| formula | system | theory | remark | initial-state contribution to the O 1s binding energy shift from the average over O atoms in the defect-free film [eV] | initial-state oxygen 1s core-electron binding energy minus that of the same atom without the defect [eV] |
|---|---|---|---|---|---|
| amorphous phase of InGaZnO4 (3 K/ps quench) | O atom (bonded to 3 In; 3.06 Å from the defect) at interstitial H (charge -1; as H on metal; nearest metals In at 1.9 Å, Zn at 1.9 Å, Zn at 2.5 Å, In at 3.2 Å and In at 3.3 Å) | r²SCAN | not checked against measurements; a learned potential made the glass; usually not the lowest form at this charge; includes a lasting rearrangement of the glass; without the cell's charged background, about 0.2 eV higher per unit of positive charge; with the core hole its sign may differ | -0.36 | 0.29 |